When MnCoP2 (No. 31) is calculated with r²SCAN, the largest atomic moment is 1.67 μB, the magnetisation is 0.00 T, the size of the spin polarisation at Fermi level is 0.00 % and the lead of parallel spins over the best other order is -24 meV per magnetic atom.
We ran r²SCAN on TiTaNb (No. 42) and found that its largest atomic moment is 0.58 μB, its magnetisation is 0.00 T, its size of the spin polarisation at Fermi level is 0.00 % and its lead of parallel spins over the best other order is -6 meV per magnetic atom.
We ran r²SCAN on Cu16Fe7InSn8Se32 (No. 121) (remark: the magnetic order is undecided) and found that its largest atomic moment is 3.27 μB, its magnetisation is 0.03 T, its size of the spin polarisation at Fermi level is 1 % and its lead of parallel spins over the best other order is -12 meV per magnetic atom.
When V5Cr (No. 65) is calculated with r²SCAN, the largest atomic moment is 1.15 μB, the magnetisation is 0.18 T, the size of the spin polarisation at Fermi level is 3 % and the lead of parallel spins over the best other order is -14 meV per magnetic atom.
We ran r2SCAN+U on FeCrO3 (No. 148) and found that its largest atomic moment is 3.90 μB, its magnetisation is 0.47 T and its lead of parallel spins over the best other order is -143 meV per magnetic atom.
When Ti4MnSb2 (No. 140) is calculated with r²SCAN, the largest atomic moment is 2.36 μB, the magnetisation is 0.08 T, the size of the spin polarisation at Fermi level is 52 % and the lead of parallel spins over the best other order is 31 meV per magnetic atom.
We ran r²SCAN on lanthanum monosilicide (LaSi) (No. 63) (remark: the magnetic order is undecided) and found that its largest atomic moment is 0.07 μB, its magnetisation is 0.03 T and its size of the spin polarisation at Fermi level is 19 %.
We ran r²SCAN on MnRh6Zn5 (No. 65) and found that its largest atomic moment is 3.62 μB, its magnetisation is 0.00 T, its size of the spin polarisation at Fermi level is 0.00 % and its lead of parallel spins over the best other order is -51 meV per magnetic atom.